formula	functional	remark	log10 of the forward rate constant in s⁻¹ (200 °C)	log10 of the forward rate constant in s⁻¹ (300 °C)	log10 of the forward rate constant in s⁻¹ (400 °C)	log10 of the backward rate constant in s⁻¹ (300 °C, per site at unit coverages)
decomposition of surface-bound CHNH2 to surface-bound CHNH and hydrogen adatom on Ru(10-15)	harmonic transition-state theory on rev-vdW-DF2	this method missed its lab check on barriers	7.2	8.2	8.9	0.6